delafossite AgInO2 (R-3m) | BSE on r2SCAN | X-ray linear dichroism (XLD) at the oxygen K edge: 1.205 Mb | E<sub>CBM</sub> − E<sub>peak</sub> for the first O K-edge XANES peak (BSE): -1.8 eV
Bi1 Lu1 O6 Sr2 (No. 14) | BSE on r2SCAN | X-ray linear dichroism (XLD) at the oxygen K edge: 4.41 Mb | E<sub>CBM</sub> − E<sub>peak</sub> for the first O K-edge XANES peak (BSE): 1.6 eV
SrBiO3 (P21/c) | BSE on r2SCAN | X-ray linear dichroism (XLD) at the oxygen K edge: 2.48 Mb | E<sub>CBM</sub> − E<sub>peak</sub> for the first O K-edge XANES peak (BSE): 0.5 eV
CO2-III (Cmce) | BSE on r2SCAN | X-ray linear dichroism (XLD) at the oxygen K edge: 5.97 Mb | E<sub>CBM</sub> − E<sub>peak</sub> for the first O K-edge XANES peak (BSE): 6.1 eV
dysprosium oxysulfate (No. 15) | BSE on r2SCAN | X-ray linear dichroism (XLD) at the oxygen K edge: 3.03 Mb | E<sub>CBM</sub> − E<sub>peak</sub> for the first O K-edge XANES peak (BSE): 1.8 eV
K3 Mo2 Na1 O8 (No. 15) | BSE on r2SCAN | X-ray linear dichroism (XLD) at the oxygen K edge: 2.52 Mb | E<sub>CBM</sub> − E<sub>peak</sub> for the first O K-edge XANES peak (BSE): 3.8 eV
bismuth orthoborate (No. 14) | BSE on r2SCAN | X-ray linear dichroism (XLD) at the oxygen K edge: 2.01 Mb | E<sub>CBM</sub> − E<sub>peak</sub> for the first O K-edge XANES peak (BSE): 0.6 eV
thorium silicate (No. 141) | BSE on r2SCAN | X-ray linear dichroism (XLD) at the oxygen K edge: 0.861 Mb | E<sub>CBM</sub> − E<sub>peak</sub> for the first O K-edge XANES peak (BSE): 1.4 eV
Bi2 Ce1 O4 Se1 (No. 123) | BSE on r2SCAN | X-ray linear dichroism (XLD) at the oxygen K edge: 0.74 Mb | E<sub>CBM</sub> − E<sub>peak</sub> for the first O K-edge XANES peak (BSE): 0.4 eV
Ba2 Hf1 O4 (No. 139) | BSE on r2SCAN | X-ray linear dichroism (XLD) at the oxygen K edge: 1.17 Mb | E<sub>CBM</sub> − E<sub>peak</sub> for the first O K-edge XANES peak (BSE): -0.1 eV
Ba4 Hf3 O10 (No. 139) | BSE on r2SCAN | X-ray linear dichroism (XLD) at the oxygen K edge: 1.31 Mb | E<sub>CBM</sub> − E<sub>peak</sub> for the first O K-edge XANES peak (BSE): 0.1 eV
vaterite-type erbium orthoborate (No. 15) | BSE on r2SCAN | X-ray linear dichroism (XLD) at the oxygen K edge: 1.99 Mb | E<sub>CBM</sub> − E<sub>peak</sub> for the first O K-edge XANES peak (BSE): 1.6 eV